Simulation summary

Co2V2O7 (C2/c, No. 15) was studied in r2SCAN, where its mean distance from the Co site to its 5 nearest neighbours equals 1.997 Å.